Formula	System	Method	Metastable ε(+/0) − E_v [eV]	Metastable E_c − ε(+/0) [eV]	Metastable ε(2-/3-) − E_v [eV]	Metastable E_c − ε(2-/3-) [eV]	Metastable ε(3-/4-) − E_v [eV]	Metastable E_c − ε(3-/4-) [eV]
ferroelectric orthorhombic HfO2	defect pair of a Mg substitutional on Hf and an O vacancy defect	HSE	0.72	5.37	5.93	0.15	5.44	0.64